DFT-r2SCAN predicts that a (101) slab of α-Nb2C (Pnma) (outermost layer Nb, subsurface Nb and Nb) has an outward relaxation of surface Nb atoms relative to the slab center of -0.16 Å.
DFT-r2SCAN gives a (110) slab of Ba-Ru-Zn-Ga compound BaRuZn2Ga (P4/mmm) (outermost layer half a plane of Zn, subsurface BaRuGa) an outward relaxation of surface Zn atoms relative to the slab center of -0.51 Å.
DFT-r2SCAN predicts that a (001) slab of lanthanum magnesium platinum oxide La2MgPtO6 (P2_1/c) (outermost layer half a plane of La2O2, subsurface 2 O) has an outward relaxation of surface O atoms relative to the slab center of 0.03 Å and an outward relaxation of surface La atoms relative to the slab center of -0.37 Å.
DFT-r2SCAN gives a (0001) slab of Mn-Co-Al compound MnCo2Al4 (R-3m) (outermost layer Al, subsurface Co) an outward relaxation of surface Al atoms relative to the slab center of -0.10 Å.
DFT-r2SCAN gives a (101) slab of ytterbium palladium silicide YbPd2Si2 (I4/mmm) (outermost layer half a plane of Yb, subsurface Pd) an outward relaxation of surface Yb atoms relative to the slab center of -0.26 Å.
r2SCAN+rVV10 gives a (100) slab of SnTe2S6 (C2/m) (outermost layer Te, subsurface 2 S) an outward relaxation of surface Te atoms relative to the slab center of -0.01 Å.
DFT-r2SCAN gives a (11-2) slab of Pd-Ga compound Pd7Ga3 (C2/m) (outermost layer Pd2Ga, subsurface Pd) an outward relaxation of surface Pd atoms relative to the slab center of -0.09 Å and an outward relaxation of surface Ga atoms relative to the slab center of -0.05 Å.
r2SCAN+rVV10 predicts that a (100) slab of lanthanum bismuth indium selenide LaBiIn2Se4 (P2/m) (outermost layer half a plane of BiIn, subsurface Se) has an outward relaxation of surface Bi atoms relative to the slab center of -0.50 Å and an outward relaxation of surface In atoms relative to the slab center of -0.15 Å.